Computed values

Formula, Symmetry, Case, Method, Remark, Result
ZnInGaO4, R3m, "Mg on Zn's site, ordered model, neutral, 1e20 defects/cm³", PBEsol (partly with r2SCAN force constants) + T-matrix and Boltzmann transport, "the same calculation in r2SCAN missed its lab check; the real, disordered material conducts heat much less well", mean defect-induced phonon scattering rate at 1.5 THz 0.30 ns⁻¹; mean defect-induced phonon scattering rate at 2 THz 0.98 ns⁻¹
MgO, Fm-3m, "interstitial P, charge -1, no free-carrier scattering, 1e20 defects/cm³", HSE06 (partly with r2SCAN force constants) + T-matrix and Boltzmann transport, the same calculation in r2SCAN missed its lab check on dopants that give free carriers; the defect's scattering is probably a little low, mean defect-induced phonon scattering rate at 2 THz 16 ns⁻¹; mean defect-induced phonon scattering rate at 3 THz 130 ns⁻¹; mean defect-induced phonon scattering rate at 4 THz 430 ns⁻¹; mean defect-induced phonon scattering rate at 6 THz 420 ns⁻¹; mean defect-induced phonon scattering rate at 8 THz 240 ns⁻¹; mean defect-induced phonon scattering rate at 12 THz 320 ns⁻¹
cubic BAs, F-43m, "S on As's site, neutral, 1 unpaired electron, 1e20 defects/cm³", r2SCAN + T-matrix and Boltzmann transport, this method missed its lab check; leaves out scattering by the defect's spin or reorientation, mean defect-induced phonon scattering rate at 1.5 THz 0.35 ns⁻¹; mean defect-induced phonon scattering rate at 2 THz 1.1 ns⁻¹; mean defect-induced phonon scattering rate at 3 THz 7.0 ns⁻¹; mean defect-induced phonon scattering rate at 4 THz 27 ns⁻¹; mean defect-induced phonon scattering rate at 6 THz 41 ns⁻¹; mean defect-induced phonon scattering rate at 8 THz 51 ns⁻¹
3C-silicon carbide, -, "Sn at the C position, charge +3, 3 unpaired electrons, no free-carrier scattering, 1e20 defects/cm³", PBEsol (partly with r2SCAN force constants) + T-matrix and Boltzmann transport, "the same calculation in r2SCAN missed its lab check on dopants that give free carriers; the defect's scattering is probably a little low; leaves out scattering by the defect's spin or reorientation; from a small supercell, whose images affect the defect strongly", mean defect-induced phonon scattering rate at 2 THz 4.5 ns⁻¹; mean defect-induced phonon scattering rate at 3 THz 890 ns⁻¹; mean defect-induced phonon scattering rate at 4 THz 44 ns⁻¹; mean defect-induced phonon scattering rate at 6 THz 54 ns⁻¹; mean defect-induced phonon scattering rate at 8 THz 160 ns⁻¹; mean defect-induced phonon scattering rate at 12 THz 170 ns⁻¹
tetragonal germania, -, "C at the O position, charge -1, 1 unpaired electron, no free-carrier scattering, 1e20 defects/cm³", HSE06 (partly with r2SCAN force constants) + T-matrix and Boltzmann transport, the same calculation in r2SCAN missed its lab check on dopants that give free carriers; the defect's scattering is probably a little low; leaves out scattering by the defect's spin or reorientation, mean defect-induced phonon scattering rate at 1.5 THz 0.083 ns⁻¹; mean defect-induced phonon scattering rate at 2 THz 0.25 ns⁻¹; mean defect-induced phonon scattering rate at 3 THz 1.5 ns⁻¹; mean defect-induced phonon scattering rate at 4 THz 10 ns⁻¹; mean defect-induced phonon scattering rate at 6 THz 53 ns⁻¹; mean defect-induced phonon scattering rate at 8 THz 33 ns⁻¹
beta-gallium(III) oxide, -, "As in an interstitial position, charge +5, no free-carrier scattering, 1e20 defects/cm³", HSE06 (partly with r2SCAN force constants) + T-matrix and Boltzmann transport, the same calculation in r2SCAN missed its lab check on dopants that give free carriers; the defect's scattering is probably a little low; the longest shear waves are probably too slow, mean defect-induced phonon scattering rate at 1 THz 5.9 ns⁻¹
zinc-blende GaSb, F-43m, "vacancy on Ga's site, charge -3, no free-carrier scattering, 1e20 defects/cm³", r2SCAN + T-matrix and Boltzmann transport, this method missed its lab check on dopants that give free carriers; the defect's scattering is probably a little low; a lower structure may have been missed; this charge state may not be the stable one, mean defect-induced phonon scattering rate at 0.5 THz 0.41 ns⁻¹; mean defect-induced phonon scattering rate at 1 THz 10 ns⁻¹; mean defect-induced phonon scattering rate at 1.5 THz 60 ns⁻¹; mean defect-induced phonon scattering rate at 2 THz 71 ns⁻¹; mean defect-induced phonon scattering rate at 3 THz 160 ns⁻¹
ZnTe, F-43m, "F on Te's site, charge +1, F relaxed off the site, no free-carrier scattering, 1e20 defects/cm³", HSE06 (partly with r2SCAN force constants) + T-matrix and Boltzmann transport, the same calculation in r2SCAN missed its lab check on dopants that give free carriers; the defect's scattering is probably a little low, mean defect-induced phonon scattering rate at 0.5 THz 0.85 ns⁻¹; mean defect-induced phonon scattering rate at 1 THz 27 ns⁻¹; mean defect-induced phonon scattering rate at 1.5 THz 74 ns⁻¹; mean defect-induced phonon scattering rate at 2 THz 80 ns⁻¹
zinc-blende AlP, F-43m, "interstitial Zn, charge +2, no free-carrier scattering, 1e20 defects/cm³", HSE06 (partly with r2SCAN force constants) + T-matrix and Boltzmann transport, the same calculation in r2SCAN missed its lab check on dopants that give free carriers; the defect's scattering is probably a little low, mean defect-induced phonon scattering rate at 1 THz 0.25 ns⁻¹; mean defect-induced phonon scattering rate at 1.5 THz 1.8 ns⁻¹; mean defect-induced phonon scattering rate at 2 THz 9.7 ns⁻¹; mean defect-induced phonon scattering rate at 3 THz 180 ns⁻¹; mean defect-induced phonon scattering rate at 4 THz 130 ns⁻¹; mean defect-induced phonon scattering rate at 6 THz 140 ns⁻¹